Calculated properties

rev-vdW-DF2 predicts that H2O2(ads) on O-precovered Rh(111) with an O areal density of 11.9 × 10^14 cm⁻² (simulation cell of 1.01 nm² in the surface plane) has a Bader charge on the adsorbate (net) of 0.13 e, a work function change upon adsorption, ΔΦ of -0.43 eV and a highest unscaled harmonic adsorbate frequency ω_max of 3504 cm⁻¹.
rev-vdW-DF2 gives NH2NH on Ru(10-15) in the presence of preadsorbed acac (1.8 ligands/nm²) (1.69 nm² cell, acac: acetylacetonate) a Bader charge on the adsorbate (net) of -0.15 e, a work function change upon adsorption, ΔΦ of 0.00 eV and a highest unscaled harmonic adsorbate frequency ω_max of 3414 cm⁻¹.